Simulation summary

Crystal	Symmetry	Method	Remark	Cd₂Si₂P₃As–Cd₂Ge₂P₃As mixing energy (C2 endmembers as reference) [meV/atom]
triclinic Cd₂SiGeP₃As	P1	WC	doubtful: it includes the strain energy of another functional's geometry	-0.112